formula & space group & case & theory & computed bandgap energy [eV] \\
\hline
In6TeSSe4 & No. 8 & two-dimensional crystal, 2 layers thick & PBEsol+D3(BJ) & 0.94 \\